| compound | space group | experimental value | functional | result |
|---|---|---|---|---|
| CuSi2P3 | Imm2 | - | HSE06+D3 | magnetization M 0.00 Bohr magnetons per atom |
| Rb2SnBr4 | P4/mmm | - | r2SCAN+rVV10 | computed band gap E_g 0.00 eV |
| Cu2BeSiSe4 | I-4 | - | the Wannier-Mott model (on r2SCAN's masses and permittivity) | exciton Bohr radius (Wannier-Mott model) 31.3 Å; exciton binding energy in the hydrogenic Wannier model 0.030 eV |
| TiOF2 | P4/mmm | TiOF2 (cubic, Pm-3m): density = 3.09 g/cm³ (X-ray diffraction) | optB86b-vdW | ρ 3.00 g/cc; decomposition energy ΔE_d (compound minus competing phases) 94 meV per atom |